{"compound": "reaction CO* → C* + O* on Al/Co-terminated CoAl(110) precovered with 6.6 AlCl per nm²", "system": "surface cell area 0.91 nm²", "method": "r2SCAN+rVV10//rev-vdW-DF2", "remark": "not checked against measurements; the slab's lower magnetic state isn't used", "surface reaction energy ΔE, each adsorbate in its own cell [eV]": 0.44}
{"compound": "a-HfO2 on a-In2O3", "system": "Hf atom (bonded to 6 O at 2.03 to 2.36 Å; 3.1 Å from the defect's centre; 0.5 Å into the amorphous HfO2 from the interface) at an O vacancy with added N (charge +4; spin moment 1 μB; 0.3 Å into the amorphous In2O3 from the interface) in a stack", "method": "r2SCAN ΔSCF on HSE06 geometries", "remark": "atoms' shifts narrowly missed their lab check; one small model of the interface; the mean of any spin-split line; includes a wider rearrangement of the stack; atoms move off their sites; the frozen core made Hf's shifts 21% too large in test molecules", "ΔEB(Hf 4f) relative to the same atom in the defect-free system [eV]": 0.65}
{"compound": "amorphous Ga2O3", "system": "Ga atom (bonded to 4 O; 3.31 Å from the defect) at interstitial H (charge +1; as a hydroxyl; nearest metals Ga at 2.3 Å, Ga at 2.3 Å, Ga at 2.5 Å, Ga at 2.5 Å and Ga at 3.1 Å)", "method": "LAK on r2SCAN geometries", "remark": "such values missed their lab check; a learned potential made the glass", "gallium-71 quadrupolar coupling C_Q [MHz]": 14.7}
{"compound": "H-passivated diamond(111), one H on each top C atom", "system": "etch step F2(g) → 2 F (near the surface, with no covalent bond to it), with none of the surface's bonds parted, where those two aren't free atoms, but lie 2.0 Å apart as the molecule's anion (the first reaction of F2 near the C-C back bond of (*C)3CH), 0.88 nm² surface cell", "method": "r2SCAN+rVV10", "remark": "a state is metallic, and so sensitive to the k-mesh; its k-points omit Γ, so the gap may be too wide; the gas has taken charge in one state, which semilocal DFT tends to put too low", "computed thin-slab energy gap with the products still on the surface, taking surface states into account [eV]": 0.00}